First-principles data

Formula	Case	Theory	Remark	Result
trimethylsilylated α-cristobalite SiO<sub>2</sub>(101) (2.4 OSiMe3/nm², 2.4 OH/nm²)	band of the rock of CH3 bonded to Si (the highest in wavenumber of 3 such; 3 modes per cell) at the reacting site after the step O-H* + SiMe3(NMe2) → O-SiMe3* + HNMe2, 1.6 nm² surface cell	r2SCAN+rVV10	not checked against measurements; one of several forms of this termination; the product may have lower forms	surface-normal component of the infrared intensity per cell 32 km/mol
H/Si(001)-(2×1) (fully covered apart from the reacting sites)	band of the rock of SiH3 bonded to Si (mixed with the motion of the slab's own bonds; 4 modes per cell) at the reacting site after the step Si2H6(g) → SiH3* + SiH3* (at the two atoms of one dimer (bare Si and bare Si)), 2.4 nm² surface cell	r2SCAN+rVV10	not checked against measurements; the product may have lower forms	surface-normal component of the infrared intensity per cell 0.9 km/mol
β-Si<sub>3</sub>N<sub>4</sub>(0001) with NH<sub>2</sub> and NH coverages of 6.0 and 6.0 nm⁻²	band of the twist of CH2 bonded to two C (mixed with the rock of CH3 bonded to C; bend of CH bonded to two C and Ru; one mode per cell) at the reacting site after the step N-H* + Ru(EtCp)(dmpd) → N-Ru(EtCp)* + Hdmpd (dmpd = 2,4-dimethylpentadienyl), 1.5 nm² surface cell	PBEsol	not checked against measurements; the product may have lower forms; rough, from few k-points	IR intensity per cell summed over both in-plane directions 3.7 km/mol